Simulation summary

HgZn3S4 [P3m1], +2% biaxial strain in the (0001) plane, other dimensions held / r2SCAN / average nearest-neighbor distance: 2.376 angstrom / shortest S–neighbor distance in the first coordination shell: 2.335 angstrom / distance from S to its farthest first-shell neighbor: 2.548 angstrom